Task: estimate the DFT (PBEsol) result for CdTiN2 (P3m1) (on the lattice of ZnTiN2).
Answer: direction-averaged hole mass mh (harmonic mean) 0.411 m₀

Task: estimate the vdW-DF2 result for Rb₃RhO₄ (#139) (constrained to the Cs₃RhO₄ lattice).
Answer: total magnetic moment per atom 0.2 Bohr magnetons per atom

Task: estimate the BEEF-vdW result for Hf₅Bi₄ (#87).
Answer: density of states within about 0.2 eV of the Fermi energy 1.058 states/eV per atom

Q: What does HISS give for Mo2Al3 (I4/mmm) (+1.2% biaxial strain in the (001) plane)?
A: The atomic volume is 15 Å3/atom.

Task: estimate the DFT (PBEsol) result for Ti₅CrMn₆ (#71) (constrained to the V₅CrMn₆ lattice).
Answer: density of states within about 0.4 eV of the Fermi energy 0.819 states/eV per atom

Task: estimate the DFT-LDA result for C₃H₃N₇S₃ (#2) (remark: doubtful: it includes the strain energy of another functional's geometry).
Answer: E_form 0.0 eV per atom

Task: estimate the PET-OMAD-S (machine-learned potential) result for MgZn₂SeTe₂ (#156).
Answer: lowest zone-centre optic mode frequency (negative when imaginary) 35.80 1/cm

Q: What does DFT (PBEsol) give for Zn₃STe₂ (#24)?
A: The density of states within about 0.4 eV of the Fermi energy is 0.052 states/eV per atom and the total-energy difference E − E(ordered C222) is 7.061 meV atom⁻¹.

Q: What does HSE03 give for Ti₂NbSiGe₅ (#5) (at p = 4 GPa)?
A: The density of states within about 0.2 eV of the Fermi energy is 0.268 states/eV per atom.

Task: estimate the DFT (PBEsol) result for Mn₂Au₄Ag₃ (#12).
Answer: atomic volume 16 Å3/atom

Task: estimate the r2SCAN+rVV10 result for MoW₂Se₃Te₃ (#156).
Answer: theoretical band gap Eg 0.0 eV

Q: What does DFT (r2SCAN) give for Nb6CuAsP (P-6)?
A: The cell parameter a is 6.998 Å, the c-axis lattice parameter is 3.498 Å, the density is 8.135 g/cm3, the mean nearest-neighbour (NN) spacing is 2.565 Å, the shortest Cu–neighbor distance in the first coordination shell is 2.515 Å and the longest Cu–neighbour distance in the first coordination sphere is 2.515 Å.

Task: estimate the DFT (r2SCAN) result for 3R-copper(I) aluminate (under uniaxial strain of -1% in the [0001] direction).
Answer: E_strained − E_unstrained 1.931 meV atom⁻¹ and uniaxial stress σ (positive in tension) -5.803 GPa

Q: What does SevenNet-l3i5 (machine-learned potential) give for Co₄Ni₄N (#139) (under uniaxial strain of +2.4% in the [001] direction)?
A: The E_strained − E_unstrained is 5.035 meV atom⁻¹ and the uniaxial stress σ (positive in tension) is 6.703 GPa.

Task: estimate the PET-OMat-S (machine-learned potential) result for Mo₃Ga₂ (#127).
Answer: E_form 0.1 eV per atom

Q: What does rev-vdW-DF2 give for Nb2W2S7Te (P3m1)?
A: The E_form is -0.9 eV per atom.

Q: What does r2SCAN+rVV10 give for TlNbOBr₄ (#5) (ε_biax = +0.8% in the (010) plane) (remark: doubtful: the k-points may have missed a band edge, or a crossing of bands)?
A: The conduction-band effective mass is 0.93 m₀.

Q: What does DFT (r2SCAN) give for K3InF6 (I4/m) (remark: doubtful)?
A: The direction-averaged hole mass mh (harmonic mean) is 4.517 m₀.

Q: What does r2SCAN+D3(BJ) give for La₂CI₂ (#164) (constrained to the Y₂CI₂ lattice)?
A: The elastic tensor component C33 is 132.1 GPa, the elastic tensor component C44 is 27.87 GPa and the Hill-averaged Poisson ratio is 0.319.

Task: estimate the MACE-MPA-0+D3(BJ) (machine-learned potential) result for SbSeI (P63mc).
Answer: elastic tensor component C44 8.19 GPa and Hill-averaged Poisson ratio 0.299

Task: estimate the DFT-LDA result for CuGa2Te4 (I-42m) (started as Fmm2).
Answer: lowest zone-centre optic mode frequency (negative when imaginary) 58.09 1/cm

Experimentally, As2S3 (phase not stated) has a smallest direct gap of 2.9 eV (single crystal, optical absorption and reflectivity).
Task: estimate the r2SCAN+D3(BJ) result for orpiment (diarsenic trisulfide).
Answer: theoretical Eg (direct) 2.391 eV

Q: What does DFT (PBEsol) give for Ir3GaGe2 (P6/mmm)?
A: The elastic tensor component C33 is 339.3 GPa, the elastic tensor component C44 is 78.65 GPa, the Hill-averaged Poisson ratio is 0.317, the vL (polycrystal) is 4.893 km s⁻¹, the polycrystalline transverse sound velocity is 2.535 km s⁻¹ and the θD from elastic constants is 329.8 K.

Q: What does PBEsol+U+SOC give for CmS₂ (#225)?
A: The theoretical band gap Eg is 0.0 eV.